{"formula": "HCO adsorbed on Ru(10-15) precovered with 1.8 (EtCp) per nm²", "case": "1.69 nm² cell", "xc": "RPBE//rev-vdW-DF2", "remark": "the same calculation in rev-vdW-DF2 missed its lab check on clean surfaces; the clean surface's cell may differ in width", "change in adsorption energy from the clean surface (positive if weaker) [eV]": 0.01}
{"formula": "niobium diboride", "sg": "P6/mmm", "case": "F interstitial defect (Fᵢ), F absorbed from F₂ gas into its preferred site, coordinated to 1 B", "xc": "PBEsol on rescaled r²SCAN geometries", "remark": "not checked against measurements; the real crystal is probably full of vacancies, unlike this ideal one", "solution energy (without zero-point energy) [eV]": 3.55, "solution energy (with zero-point energy from r2SCAN) [eV]": 3.60}
{"formula": "the third intermediate in the aqueous cleavage of the Si-O bond of SiF3-OGa(OH)2(H2O) (a cluster model of a silicate of Ga) by HF2⁻", "case": "3 further explicit waters, etchant at 1 mol/L, associative path; at this point: adduct", "xc": "B3LYP-D4/C-PCM", "Si-O distance (bond to the leaving group) [Å]": 1.826}
{"formula": "Si₃H₈* → SiH₃SiHSiH₃* + H* step on Co/Si-terminated CoSi(100) carrying 3.2 preadsorbed N,N'-dimethylacetamidinate (Me-amd) ligands per nm²", "case": "1.56 nm² cell, Me-amd: N,N'-dimethylacetamidinate", "xc": "RPBE//rev-vdW-DF2", "remark": "the layer has a lower arrangement that the search missed; the barrier may be far too high, as the path may not begin at the reactant's lowest pose", "energy of the transition state relative to the gas-phase reactant [eV]": 3.49}
{"formula": "ordered In₀.₂₅Al₀.₇₅As", "sg": "P4̄3m", "case": "Mo interstitial defect (Moᵢ), ordered alloy", "xc": "HSE06", "distance from the Mo atom to its nearest neighbour, Al (charge +2) [Å]": 2.60, "distance from the Mo atom to its nearest neighbour, Al (charge +1) [Å]": 2.57, "distance from the Mo atom to its nearest neighbour, Al (charge 0) [Å]": 2.55}
{"formula": "(101̄0) face of AlN, otherwise bare", "case": "reaction Zn(C2H5)2(g) + NH2* → NH(ZnC2H5)* + C2H6(g) (exchange with a surface group; the two bonds swap partners) at a surface Al atom, H on an adjacent N atom, 1.23 nm² surface cell", "xc": "r²SCAN+rVV10", "remark": "the saddle covers only a later part of the step", "Zn-N distance at the transition state (a bond that the reaction forms) [Å]": 1.92, "C-H distance at the transition state (a bond that the reaction forms) [Å]": 1.34, "Zn-C distance at the transition state (a bond that the reaction breaks) [Å]": 3.68, "N-H distance at the transition state (a bond that the reaction breaks) [Å]": 1.47, "lower bound on the transition state's imaginary frequency [cm-1]": 1134}
{"formula": "HfO₂/SiO₂/strained-Si₀.₅Ge₀.₅(001) stack (Si in-plane lattice parameter)", "case": "Si atom (bonded to 1 F at 1.61 Å, 2 Si at 2.37 to 2.44 Å and 1 Ge at 2.41 Å; bonded to the added F; 0.5 Å into the Si0.5Ge0.5 from the Si0.5Ge0.5/SiO2 interface at the channel's upper face) at a Si dangling bond (backed by two Si and one Ge) with added F (charge 0; 0.2 Å into the amorphous SiO2 from the Si0.5Ge0.5/SiO2 interface at the channel's upper face) in a stack", "xc": "PBEsol ΔSCF on HSE06 geometries", "remark": "atoms' shifts narrowly missed their lab check; one small model of the interface; the alloy is an ordered stand-in; the frozen core made Si's shifts 12% too large in test molecules", "core-level Si 2p binding-energy shift (relative to the mean line inside the Si0.5Ge0.5 without the defect) [eV]": 1.03, "initial-state part of the Si 2p shift (relative to the mean line inside the Si0.5Ge0.5 without the defect) [eV]": 0.69, "final-state (screening) part of the Si 2p shift (relative to the mean line inside the Si0.5Ge0.5 without the defect) [eV]": 0.34}
{"formula": "amorphous-phase GeSe₂", "case": "reaction Ge-Se + HF → Ge-F + H-Se of one molecule with one Ge-Se bond, one typical scissile bond of 2.37 Å in the bare host, first coordination shell of the Ge to be attacked: 4 Se, of the leaving Se: 2 Ge subtending 98°", "xc": "r²SCAN+rVV10", "remark": "a learned potential made the glass", "Bader charge of the attacked Ge [e]": 0.99, "Bader charge of the leaving Se [e]": -0.49}
{"formula": "cubic yttrium(III) oxide", "sg": "Ia3̄", "case": "N incorporated on the O sublattice (N_O), charge +4, C1 symmetry, local vibrational mode: the 3rd highest of 3, mostly of atoms other than the defect's N", "xc": "RPBE at r²SCAN's lattice", "remark": "its lab check passed, but had no case like this", "harmonic wavenumber [cm-1]": 672}
{"formula": "amorphous indium-gallium oxide (2:1 In:Ga)", "case": "O atom (bonded to 2 In and 1 Ga; 3.75 Å from the defect) at interstitial H (charge +1; as a hydroxyl; nearest metals Ga at 2.4 Å, In at 2.6 Å, Ga at 2.7 Å, In at 2.7 Å and Ga at 2.8 Å)", "xc": "r2SCAN", "remark": "such values missed their lab check; a learned potential made the glass", "quadrupole coupling C_Q of ¹⁷O [MHz]": 4.73, "field-gradient asymmetry η": 0.25}
{"formula": "gaseous ScCl2(OSiMe3)", "case": "name: dichloro(trimethylsiloxo)scandium", "xc": "G0W0@ωB97X-D3(BJ)//ωB97X-D3(BJ)", "remark": "not checked against measurements", "binding energy of occupied level 1 (counted from the highest, with levels of like energy grouped) [eV]": 10.9, "binding energy of occupied level 2 (counted from the highest, with levels of like energy grouped) [eV]": 11.5, "binding energy of occupied level 3 (counted from the highest, with levels of like energy grouped) [eV]": 11.8, "binding energy of occupied level 4 (counted from the highest, with levels of like energy grouped) [eV]": 12.2, "binding energy of occupied level 5 (counted from the highest, with levels of like energy grouped) [eV]": 12.7, "binding energy of occupied level 6 (counted from the highest, with levels of like energy grouped) [eV]": 12.8}
{"formula": "Si(100)-(2×1), with one OH and one H on each dimer, and every OH on the same side of the row", "case": "I atom (bonded to Si of the surface; accepting an H bond from O) of reacted HI (split into I (on Si) and H (on Si)), coverage 0.85 per nm²", "xc": "r²SCAN ΔSCF on r²SCAN+rVV10 geometries", "remark": "not checked against measurements; the surface is metastable, as it has a lower form; other products may be lower", "core-level I 3d5/2 binding-energy shift (relative to I bonded to H in gaseous HI) [eV]": -3.31, "initial-state part of the I 3d5/2 shift (relative to I bonded to H in gaseous HI) [eV]": -0.61, "final-state (screening) part of the I 3d5/2 shift (relative to I bonded to H in gaseous HI) [eV]": -2.70}
{"formula": "amorphous Ga2O3", "case": "O atom (bonded to 3 Ga at 1.82 to 2.19 Å), defect-free, quenched sample 6", "xc": "r²SCAN with semicore states", "remark": "such values missed their lab check; a learned potential made the glass; the sign means little, as η is near 1", "quadrupole coupling C_Q of ¹⁷O [MHz]": 4.74}
{"formula": "ZnO", "sg": "P63mc", "case": "N on O's site at the perfect basal screw dislocation, Burgers vector 1/3⟨11-20⟩, line along ⟨11-20⟩, core structure: shuffle set, in the middle of a six-membered ring, one defect per 12.9 Å of line", "xc": "r2SCAN", "distance from N to its nearest atom (at the core, charge 0) [Å]": 2.01, "Löwdin charge of N (at the core, charge 0) [e]": -1.29, "Hirshfeld moment of N (at the core, charge 0) [μB]": 0.63, "distance of its best site from the core's centre (charge 0) [Å]": 1.2, "excess Voronoi volume of its best site in the clean core (charge 0) [%]": 0.6}
{"formula": "pristine (111) facet of Ni", "case": "ordered monolayer of the thiol C8H18S (R-SH → RS* + ½ H2, R = octyl), coverage 4.81 molecules nm⁻², 1 per surface cell", "xc": "rev-vdW-DF2", "remark": "this kind of calculation missed its lab check", "monolayer thickness (from the uncoated surface's top atom to the molecules', not counting H) [Å]": 10.2}
{"formula": "Si dangling bond backed by two O and one Si near the SiO₂/Si(111) interface", "case": "1.4 Å into the amorphous SiO2 from interface 1, total charge 0, reaction: Si-H + H′2 → Si-H′ + HH′", "xc": "HSE06", "remark": "one path at one site in one model; this method missed its lab check", "energy of the initial state relative to the neutral passivated site alone and H2 in the gas [eV]": 0.19, "energy of the transition state relative to the neutral passivated site alone and H2 in the gas [eV]": 2.23, "energy of the final state relative to the neutral passivated site alone and H2 in the gas [eV]": 0.19}
{"formula": "non-crystalline In–Ga–Zn oxide with [In]:[Ga]:[Zn] = 2:1:3", "case": "In atom (bonded to 6 O; 3.31 Å from the defect) at interstitial H (charge -1; as H on metal; nearest metals Zn at 1.6 Å, In at 1.9 Å, In at 3.1 Å, In at 3.3 Å and Zn at 3.5 Å)", "xc": "LAK on r²SCAN geometries", "remark": "such values missed their lab check, which had only other elements; a learned potential made the glass; usually not the lowest form at this charge", "quadrupole coupling C_Q of ¹¹⁵In [MHz]": 221}
{"formula": "amorphous gallium-zinc oxide (2:1 Ga:Zn)", "case": "O atom (bonded to 2 Ga at 1.83 to 1.84 Å), defect-free, melt-quenched sample 7", "xc": "r²SCAN with semicore states", "remark": "such values missed their lab check; a learned potential made the glass", "quadrupole coupling C_Q of ¹⁷O [MHz]": -5.84}
{"formula": "organosilicate glass (SiCOH) with CH2 as a quarter of its bridges (modelled as Si32C16O48H32)", "case": "reaction Si-O + CH3OH → Si-OCH3 + H-O of one molecule with one Si-O bond, at one 1.62 Å bond picked as typical, with the attacked Si bonded to 4 O, and the leaving O to 2 Si at an angle of 128° to the bond", "xc": "transition-state theory on r²SCAN+rVV10", "remark": "not checked against measurements; the glass is a bond-switching model; rough, as the saddle's unstable mode wasn't resolved; no tunnelling or back reaction", "log10 of the prefactor in s⁻¹ (including the zero-point term, 25 °C)": 11.1, "log10 of the rate constant in s⁻¹ (once the molecule is beside the bond, 400 °C)": -6.0, "log10 of the rate per bond in s⁻¹ (in equilibrium with the gas at 1 bar, 400 °C)": -9.9, "log10 of the prefactor in s⁻¹ (including the zero-point term, 400 °C)": 11.0, "log10 of the rate constant in s⁻¹ (once the molecule is beside the bond, 900 °C)": 1.2, "log10 of the rate per bond in s⁻¹ (in equilibrium with the gas at 1 bar, 900 °C)": -4.1}
{"formula": "non-crystalline In–Ga–Zn oxide with [In]:[Ga]:[Zn] = 1:1:2", "case": "O atom (bonded to 1 Ga and 2 Zn; to 1 Ga and 3 Zn without the defect; 1.65 Å from the defect) at interstitial H (charge +1; as a hydroxyl; nearest metals Zn at 2.4 Å, Zn at 2.6 Å, Zn at 2.8 Å, Ga at 2.9 Å and In at 3.0 Å)", "xc": "r2SCAN", "remark": "such values missed their lab check; a learned potential made the glass; includes a lasting rearrangement of the glass; the sign means little, as η is near 1", "quadrupole coupling C_Q of ¹⁷O [MHz]": 2.92, "field-gradient asymmetry η": 0.99}
{"formula": "CH2 adsorbed on Si-terminated NiSi2(111) precovered with 5.2 CH3 per nm²", "case": "1.15 nm² cell", "xc": "rev-vdW-DF2", "remark": "this method missed its lab check on clean surfaces", "formation energy (against CH4(g) and H2(g)) [eV]": 1.12, "change in adsorption energy from the clean surface (positive if weaker) [eV]": 0.06}
{"formula": "hydroxyl-covered MgO(111) bearing 13.1 bridge-bonded OH per nm²", "case": "W atom (bonded to 6 F, and to O of the surface) of intact adsorbed WF6, surface coverage 1.09 nm⁻²", "xc": "HSE06 ΔSCF on r²SCAN+rVV10 geometries", "remark": "not checked against measurements; at best metastable, as a reacted form is lower; a bond of the surface opens; less sure, as electrons probably drifted into a level that the hole pulls down; less sure for a transition metal in a compound", "core-level W 4f7/2 binding-energy shift (relative to W bonded to 6 F in gaseous WF6) [eV]": -6.45}
{"formula": "acetic-acid cleavage of the Si–N bond in Si(OH)₃–N(SiH₃)₂ (Si3N4 cluster model) in aqueous solution", "case": "3 additional explicit H₂O, etchant at 1 mol L⁻¹, associative reaction path", "xc": "LC-ωPBE-D3(BJ)/SMD//B3LYP-D4", "remark": "this method missed its lab check; ωB97M-V's Si-N barriers are far below those from measured etch rates", "Gibbs energy barrier at 25 °C (largest rise from the reactants or any minimum reached first) [kJ/mol]": 79.7, "log10 of the Eyring rate per bond in s⁻¹ (25 °C, 1 mol/L of etchant)": -1.2}
{"formula": "disilicon dinitride oxide", "sg": "Cmc2₁", "case": "Hf interstitial defect (Hfᵢ), at the energy minimum of the migration path", "xc": "HSE06", "remark": "the supercell may bias an open shell's anisotropy; not checked against measurements", "lowest principal value of the elastic dipole (positive if it expands the crystal) (charge +2, Fermi level at the valence band top) [eV]": -6.6, "middle principal value of the elastic dipole (positive if it expands the crystal) (charge +2, Fermi level at the valence band top) [eV]": 1.0, "highest principal value of the elastic dipole (positive if it expands the crystal) (charge +2, Fermi level at the valence band top) [eV]": 8.3}